Computed values

DFT (LDA) predicts that Nb2Cu (I4/mcm) has a theoretical band gap of 0.00 eV.

DFT (LDA) gives Ti4C3N (Pm-3m) a volume of 9.5 Å³/atom.

hybrid DFT (HSE06) predicts that Ra2ZnTeO6 (Fm-3m) (remark: doubtful) has a hole mass (harmonic mean over directions) of 1.856 m_e.

DD-r²SCANH+SOC gives tetragonal NbAlSr$_2$O$_6$ (I4/m) a theoretical band gap of 5.52 eV.